In experiments on InP (F-43m), the surface energy is 0.86 J/m² ((110) face, fracture surface energy). We ran r²SCAN+rVV10 on a (100)-oriented surface of indium phosphide and found that its surface energy per unit area is 1.09 J/m².

We ran r²SCAN+rVV10 on a (110)-oriented surface of cubic Ba₂Ru (Fm-3m) (remark: perhaps lowered by a distortion) and found that its surface energy per unit area is 0.54 J/m².

When the (110) surface of Lu2Os (I4/mcm) (another cut) is calculated with PBE, the surface energy per unit area is 1.32 J/m².

We ran PBE on the (311) surface of Sc (Fm-3m) and found that its surface energy per unit area is 1.28 J/m².

When a (112)-oriented surface of tetragonal ThPtAuGe₂ (I4mm) is calculated with r²SCAN+rVV10, the surface energy per unit area is 1.07 J/m².

We ran r2SCAN on a (101)-oriented surface of tetragonal PrAg₂Ge₂ (I4/mmm) and found that its surface energy per unit area is 1.15 J/m².

We ran r2SCAN on a (13-1)-oriented surface of monoclinic Nb₃Os₂CuSn₃ (Cc) (remark: may be polar) and found that its surface energy per unit area is 1.87 J/m².

When a (111)-oriented surface of cubic ScPd₂Tl (Fm-3m) is calculated with r²SCAN+rVV10, the surface energy per unit area is 1.56 J/m².